Calculated properties

intermetallic La₅Ag₄Au (P4/mmm) / r2SCAN meta-GGA / interband contribution to ε2 at 0.5 eV: 31 / interband contribution to ε2 at 0.75 eV: 27 / interband contribution to ε2 at 1 eV: 22 / interband contribution to ε2 at 1.25 eV: 18 / interband contribution to ε2 at 1.5 eV: 15 / interband contribution to ε2 at 2 eV: 13
YNiCu (Pmma) / r2SCAN meta-GGA / interband contribution to ε2 at 3 eV: 12 / interband contribution to ε2 at 5 eV: 5.0
CaNiCN (P4/nmm) / r2SCAN meta-GGA / interband contribution to ε2 at 3 eV: 9.1 / interband contribution to ε2 at 5 eV: 3.6
Ti3P-type Nb₃Si (P4₂/n) / r2SCAN meta-GGA / interband contribution to ε2 at 3 eV: 18 / interband contribution to ε2 at 5 eV: 11
intermetallic VPdAl₂ (P4/mmm) / r2SCAN meta-GGA / interband contribution to ε2 at 0.5 eV: 27 / interband contribution to ε2 at 0.75 eV: 28 / interband contribution to ε2 at 1 eV: 27 / interband contribution to ε2 at 1.25 eV: 34 / interband contribution to ε2 at 1.5 eV: 32 / interband contribution to ε2 at 2 eV: 26
AuSn4 (I41/a) / r2SCAN meta-GGA / interband contribution to ε2 at 3 eV: 12 / interband contribution to ε2 at 5 eV: 3.1
Hf2Sb3Te (Cm) / r²SCAN+rVV10 / interband contribution to ε2 at 0.5 eV: 39 / interband contribution to ε2 at 0.75 eV: 21 / interband contribution to ε2 at 1 eV: 16 / interband contribution to ε2 at 1.25 eV: 15 / interband contribution to ε2 at 1.5 eV: 14 / interband contribution to ε2 at 2 eV: 16
Hf2PdAl8 (P4/mmm) / r2SCAN meta-GGA / interband contribution to ε2 at 0.5 eV: 97 / interband contribution to ε2 at 0.75 eV: 48 / interband contribution to ε2 at 1 eV: 36 / interband contribution to ε2 at 1.25 eV: 31 / interband contribution to ε2 at 1.5 eV: 23 / interband contribution to ε2 at 2 eV: 18
intermetallic Ti₂CrNi (P4/mmm) / r2SCAN meta-GGA / interband contribution to ε2 at 0.5 eV: 51 / interband contribution to ε2 at 0.75 eV: 39 / interband contribution to ε2 at 1 eV: 34 / interband contribution to ε2 at 1.25 eV: 30 / interband contribution to ε2 at 1.5 eV: 24 / interband contribution to ε2 at 2 eV: 18
intermetallic TiVMn₂ (Fm3̄m) / r2SCAN meta-GGA / interband contribution to ε2 at 0.5 eV: 36 / interband contribution to ε2 at 0.75 eV: 45 / interband contribution to ε2 at 1 eV: 45 / interband contribution to ε2 at 1.25 eV: 34 / interband contribution to ε2 at 1.5 eV: 28 / interband contribution to ε2 at 2 eV: 20
Fe2Co3Zn (Cmmm) / r2SCAN meta-GGA / interband contribution to ε2 at 0.5 eV: 27 / interband contribution to ε2 at 0.75 eV: 23 / interband contribution to ε2 at 1 eV: 15 / interband contribution to ε2 at 1.25 eV: 22 / interband contribution to ε2 at 1.5 eV: 26 / interband contribution to ε2 at 2 eV: 21
intermetallic MgRhZn₂ (P4/mmm) / r2SCAN meta-GGA / interband contribution to ε2 at 3 eV: 11 / interband contribution to ε2 at 5 eV: 6.6